Simulation summary

Al2DyO6Sm [Pmn21] by r2SCAN → energy of formation -3.64 eV per atom